Calculated properties

[transition-state theory on HSE06-D3(BJ)//r2SCAN+rVV10 with a ωB97M-V cluster correction] (101) surface of α-cristobalite SiO2 with 4.9 fluorine atoms per square nanometer, etch step (*O)3SiF + CH3F(g) → (*O)2SiF2 + *OCH3 (CH3F breaking the Si-O back bond), cell area 1.63 nm² (remark: r2SCAN+rVV10 missed its lab check on barriers): log10 of the forward rate per vacant site (s⁻¹) from the gas at a reactant partial pressure of 1 Torr and 25 °C = -41.4, log10 of the forward rate per vacant site (s⁻¹) from the gas at a reactant partial pressure of 1 Torr and 250 °C = -22.5, log10 of the forward rate per vacant site (s⁻¹) from the gas at a reactant partial pressure of 1 Torr and 600 °C = -12.1, log10 of the forward rate constant (s⁻¹) at 25 °C, starting from the adsorbed reactant = -35.4, log10 of the forward rate constant (s⁻¹) at 250 °C, starting from the adsorbed reactant = -15.2
[HSE06 on r2SCAN geometries] amorphous InGaZnO4, O atom (bonded to 2 In and 1 Ga; 3.44 Å from the defect) at interstitial H (charge -1; as H on metal; nearest metals Ga at 1.6 Å, In at 2.1 Å, In at 2.7 Å, Zn at 3.3 Å and In at 3.4 Å) (remark: such values missed their lab check; a learned potential made the glass; usually not the lowest form at this charge): C_Q(¹⁷O) = 5.40 MHz